DFT results

We ran HSE06 on polar orthorhombic (Pca21) HfO2 with Ba on 3.12% of the cation sites and Nb on 6.25% of the cation sites (stress-free, one quasi-random Hf29Nb2BaO64 cell) (remark: not checked against measurements) and found that its theoretical band-gap energy (counting any defect levels) is 4.4 eV.
When tetraisopropoxohafnium adsorbed on a full inhibitor layer of aniline (bound by aniline → C6H6N* + ½ H2; 1.9 per nm²) on bare (0001) face of ruthenium (1.57 nm² cell) is calculated with transition-state theory on r²SCAN+rVV10 (remark: not checked against measurements; with estimated vibrations), the Arrhenius activation energy of molecular desorption at 250 °C is 2.23 eV, the lg(A/s⁻¹) for desorption of the undissociated molecule, T = 250 °C is 21.6, the lg(k_des/s⁻¹), molecular desorption, T = 150 °C is -5.0, the lg(k_des/s⁻¹), molecular desorption, T = 250 °C is 0.1 and the lg(k_des/s⁻¹), molecular desorption, T = 350 °C is 3.5.
We ran RPBE ΔSCF on r²SCAN+rVV10 geometries on an N atom (bonded to 3 H, and to Al of the surface) of intact adsorbed NH3 on clean (110)-oriented NiAl surface (coverage 1.08 per nm²) (remark: not checked against measurements) and found that its E_B(N 1s) + Φ(adsorbate-free surface) − E_B(N 1s of N bonded to 3 H in gas-phase NH3) is -0.35 eV.
When Zr(NCO)3⁻ formation through loss of neutral NCO in DEA to gaseous Zr(NCO)4 is calculated with B2GP-PLYP-D3(BJ)//ωB97X-D3(BJ) (remark: not checked against measurements; a ground state's spin is unsure; spin-contaminated), the thermodynamic threshold (T = 0 K) is 3.89 eV.
When a neutral Ru atom interacting with a neutral Cs atom in vacuum (lowest electronic state found, relative to the separate atoms) is calculated with scalar-relativistic CCSD(T) (remark: not checked against measurements), the V(r = 0.8 Å) is 671.9 eV, the V(r = 0.9 Å) is 428.1 eV, the V(r = 1 Å) is 275.6 eV, the V(r = 1.1 Å) is 176.5 eV, the V(r = 1.2 Å) is 113.8 eV and the V(r = 1.3 Å) is 73.54 eV.
We ran ωB97M-V/SMD//B3LYP-D4 on the second intermediate in the aqueous cleavage of the Si-Si bond of SiH2(OH)-Si(GeH3)3 (a cluster model of SiGe) by F⁻ (3 further explicit waters, etchant at 1 mol/L, associative path; at this point: with the bond broken and a new group on the center) and found that its Wiberg bond order between the central Si and the leaving Si is 0.04, its partial charge on the central Si from IAO population analysis is 1.43 e, its partial charge on the leaving silicon from intrinsic atomic orbital analysis is -0.38 e and its Si-F Wiberg bond order (new bond) is 0.60.
When an O atom (bonded to 3 In and 1 Zn; to 3 In without the defect; 3.51 Å from the defect) at interstitial H (charge +1; as a hydroxyl; nearest metals Zn at 2.6 Å, In at 2.7 Å, In at 2.8 Å, Ga at 3.2 Å and Ga at 3.2 Å) in amorphous InGaZnO4 of low density (5.53 g/cm³) is calculated with r2SCAN (remark: not checked against measurements; a learned potential made the glass; includes a lasting rearrangement of the glass; without the cell's charged background, about 0.2 eV higher per unit of positive charge; with the core hole its sign may differ), the initial-state O 1s core-level binding energy shift relative to the O average in the defect-free film is 0.31 eV and the change in the atom's initial-state O 1s binding energy on introducing the defect is 0.93 eV.
We ran ωB97X-D3(BJ) on an intermediate in the gas-phase exchange of ligands between IrCl(CO)3 and BH3 to give IrH(CO)3 and BH2Cl (singlet, with both the old and the new bonds) and found that its B-Cl bond distance (bond that forms during the reaction) is 1.87 Å and its Mayer bond order of the B–Cl bond formed in the reaction is 0.96.
We ran ωB97X-D3(BJ) on gaseous Mo(NtBu)F⁻ (triplet, anion of: (tert-butylimido)fluoromolybdenum) and found that its q_Hirshfeld(Mo) is -0.06 e, its q_Hirshfeld(NtBu) is -0.52 e, its q_Hirshfeld(F) is -0.42 e, its net Hirshfeld spin population at the Mo site is 2.12, its Hirshfeld spin population on the NtBu ligand is -0.13 and its net Hirshfeld spin population at the F site is 0.01.
When GaN (wurtzite), Gd content 8.33% of cation sites (stress-free, one quasi-random Ga44Gd4N48 cell, uniform polarization reversal through the layered hexagonal structure) is calculated with PBEsol (remark: not checked against measurements), the polarization switching barrier is 397.6 meV per formula unit and the ΔE(reversed − initial), same dopant site occupancy is 0.4 meV per formula unit.
We ran rev-vdW-DF2//r²SCAN+rVV10 on the reaction Cl* + H* → HCl(g) (recombinative desorption) at neighbouring atoms of two dimers in one row (Si-Cl and C-H) on Si(001)-(2×1) with no spectator adsorbates around the reaction site (2.36 nm² cell) (remark: r2SCAN+rVV10 missed its lab check on barriers; a higher saddle may lie on the way; a state with two lone dangling bonds may have a lower, spin-polarized form; other bonds change too; the surface rearranged as it relaxed) and found that its activation energy E_a is 2.21 eV, its energy barrier of the reverse surface reaction, from adsorbed products is 0.02 eV and its overall barrier height, largest energy difference between any state and a later, higher one, counting desorption is 2.48 eV.
When perovskite-type SrTiO3 in which hafnium replaces 1 of the titanium atoms in 4 formula units ((001) film clamped to the lattice of LaNiO3, space group P4, pseudocubic axes a ≤ b) is calculated with LDA (remark: the same calculation in PBEsol on the r2SCAN+rVV10 structure missed its lab check; for one orientation of the dopants), the ε_∞ along a is 5.72, the bb component of the electronic dielectric tensor is 5.72 and the high-frequency dielectric constant along c is 5.33.
When the reaction Mo(Cp)* + H* → Mo* + CpH* on Mo(110) is calculated with RPBE//rev-vdW-DF2 (remark: this method puts whole depositions too far uphill), the reaction energy at infinite separation of the adsorbed species is 0.51 eV.
We ran r²SCAN-D4/SMD//B3LYP-D4 on the aqueous cleavage of the Si-O bond of Si(C3H7)(OH)2-OSiH3 (a cluster model of a low-k film or a silane's monolayer) by water (3 further explicit waters, in pure water, associative path) (remark: this method missed its lab check) and found that its Gibbs free energy of activation ΔG‡ at 25 °C for the greatest climb from the reactants or any previously reached minimum is 99.8 kJ mol⁻¹ and its log₁₀(k_TST/s⁻¹) per bond (pure H₂O, 25 °C) is -4.7.
We ran r²SCAN+rVV10 on a slab model of the tetragonal HfO2 (001) surface (P42/nmc, free-standing, 3 cation layers) (indexed on a 3.6 × 3.6 × 5.2 Å cell, bare, held to its symmetry) (remark: not checked against measurements; keeps its phase only while its symmetry is held) and found that its vertical distance from cation layer 1 to cation layer 2, counted from the surface and averaged over the upper and lower faces is 2.636 Å.
We ran r²SCAN with HSE06 band edges on nitrogen substituting for oxygen in MgAl2O4 spinel (with the pure elements as reservoirs) (remark: not checked against measurements) and found that its formation energy with the Fermi level at midgap is 5.46 eV and its defect charge state q (E_F at midgap) is -1 e.
When a neutral Al atom interacting with a neutral Ag atom in vacuum (lowest electronic state found, relative to the separate atoms) is calculated with scalar-relativistic MP2 (remark: not checked against measurements), the V(r = 1.8 Å) is 0.664 eV, the V(r = 2 Å) is -1.297 eV and the V(r = 2.2 Å) is -2.045 eV.
We ran ωB97X-D3(BJ) on gaseous AsH(OH)⁺ (singlet, cation of: hydrido(hydroxo)arsenic) and found that its distance between the central As atom and a coordinating H atom is 1.523 Å, its As–O distance is 1.695 Å and its ∠H–As–O is 92 degrees.
When the reaction Si-O + HF → Si-F + H-O of one molecule with one Si-O bond in amorphous silicon oxycarbide with 9% C and no H (modelled as Si42C10O64) (at one 1.6 Å bond picked as typical, with the attacked Si bonded to 3 O and 1 C, and the leaving O to 2 Si at an angle of 131° to the bond) is calculated with rev-vdW-DF2 on r²SCAN+rVV10 geometries (remark: the same calculation in r2SCAN+rVV10 missed its lab check on reaction energies; the glass is a bond-switching model; the attacked bond doesn't fully break), the E(product) − E(empty glass) − E(free molecule) is 0.58 eV.
When Rh(CH2CHCH2)3* + O* → Rh(CH2CHCH2)2* + CH2CHCH2O* over Rh(111) at an O precoverage of 10.2 per nm² (1.57 nm² cell) is calculated with harmonic transition-state theory on r²SCAN+rVV10//rev-vdW-DF2 (remark: the same calculation in rev-vdW-DF2 missed its lab check on clean surfaces' barriers; only an estimate, as no saddle converged; the slab's lower magnetic state isn't used; may be too fast, as any rise to the separated fragments isn't counted), the log10 of the forward reaction rate per site in s⁻¹ at unit coverages and 200 °C is 0.7, the log10 of the forward reaction rate per site in s⁻¹ at unit coverages and 300 °C is 2.9 and the log10 of the forward reaction rate per site in s⁻¹ at unit coverages and 400 °C is 4.5.
When interstitial Au in wurtzite GaN in P63mc (in its lowest form at each charge) is calculated with HSE06 (remark: not checked against measurements), the thermodynamic transition level ε(+1/0) relative to the valence band maximum at a hydrostatic volumetric strain of -1.5% is 3.206 eV, the ε(+1/0) − E_VBM at +2% biaxial (001) strain is 2.901 eV, the (+1/0) charge transition level above the VBM at -1% strain under uniaxial stress along [100], most favorable defect orientation is 3.197 eV and the (+1/0) charge transition level above the VBM at +1% strain under uniaxial stress along [100], most favorable defect orientation is 3.100 eV.
When CH2CC* dissociation to CH2* and C2* on the silicon-terminated (021) surface of C49-phase TiSi2 (a < c < b setting) is calculated with RPBE//rev-vdW-DF2 (remark: not checked against measurements), the reaction energy at infinite separation of the adsorbed species is 0.26 eV.
When W in place of one Si atom in the top plane of the Si-terminated NiSi2(111) surface (W relaxes off the site) is calculated with rev-vdW-DF2 (remark: this method missed its lab check on pure metals), the substitution energy of W for Si relative to bulk W and bulk Si is 1.16 eV and the segregation energy relative to the equivalent site 4.6 Å below the surface (negative if this site is favored) is -0.35 eV.
We ran ωB97M-V//r²SCAN+rVV10 on the reaction O-H* + SiH2I2 → O-SiH2I* + HI on methylated amorphous SiO2 (a model of SiOCH), with 2.8 Si-CH3 and 1.4 OH per nm² (1.45 nm² cell) (remark: not checked against measurements; one patch of a glass that a learned potential made; the slab may have a lower form) and found that its adsorbed-product state energy with respect to the isolated reactants is -0.82 eV, its ΔE_rxn (separated reactants → separated products) is -0.62 eV and its ΔE_des (gaseous product) is 0.20 eV.